DFT (PBEsol) gives hexagonal CsNaBeF4 [P63] a V/N of 17.7 Å³/atom. PET-OMat-S (machine-learned potential) predicts that trigonal lithium indium telluride (LiInTe2) [P3m1] (remark: without LO-TO splitting) has a highest Γ-point phonon frequency of 348 cm⁻¹. rev-vdW-DF2 gives a two-dimensional crystal of rhombohedral PtSnMoSe6 [R3] (1-layer slab) a ΔE_f of -0.22 eV per atom. DFT (r2SCAN) predicts that tetragonal Sr2ZnN2 [I4/mmm] (remark: doubtful) has an electron effective mass of 0.37 m0. DFT (PBEsol) gives a (11-20) thin film of ordered In0.5Ga0.5N (thickness ≈ 8 Å, indices referred to the ordered cell, As substituted for the outermost In) an average nearest-neighbor distance of 1.941 Å, a z_max − z_min of the atomic positions of 6.908 Å and a nearest-neighbor distance between a substituted site and the rest of the film of 1.877 Å. PET-OMat-S (machine-learned potential) gives the point defect Cu_i⁰ in monoclinic aluminum sulfide (Al2S3) [Cc] (30-atom supercell, S-rich conditions) an energy of formation of 0.49 eV. DFT (r2SCAN) predicts that orthorhombic Sc2TaNbO8 [Immm] has a V/N of 11.9 Å³/atom. DFT (PBEsol) predicts that the point defect V_Ti⁰ (14-fold site) in hexagonal Ti2Ga [P63/mmc] (36-atom supercell, Ti-rich conditions) has an energy of formation of 1.67 eV. LAK gives the (100) surface of SnHfO4 [Cmmm] (6.8 Å film) an electron affinity (EA) of 5.63 eV. DFT (PBE) gives a neutral As vacancy in Al2AsP [P-4m2] (32-atom cell) a mean outward displacement of first-shell atoms from the defect site of -0.265 Å and a greatest distance moved by any host atom of 0.368 Å. MACE-MPA-0 (machine-learned potential) predicts that a sheet of WMo2SnTe8 [Pm] (1 layer) (remark: doubtful: it includes the strain energy of another functional's geometry) has a ΔE_f of -0.08 eV per atom. DFT (r2SCAN) predicts that a neutral Cr-on-Te antisite (site 2 of 4) in a sheet of VCr2SeSTe4 (27-atom cell) (remark: not the ground state; doubtful) has a work function φ of 4.95 eV.